Task: estimate the r²SCAN result for monoclinic Ag₈AuIn₂ [C2/m, no. 12].
Answer: imaginary part of the interband dielectric function at 3 eV 5.0 and imaginary part of the interband dielectric function at 5 eV 3.3

Task: estimate the r²SCAN result for tetragonal CaMg₃In₄ [P4/mmm, no. 123].
Answer: imaginary part of the interband dielectric function at 0.5 eV 107, imaginary part of the interband dielectric function at 0.75 eV 83, imaginary part of the interband dielectric function at 1 eV 64, imaginary part of the interband dielectric function at 1.25 eV 29, imaginary part of the interband dielectric function at 1.5 eV 16 and imaginary part of the interband dielectric function at 2 eV 11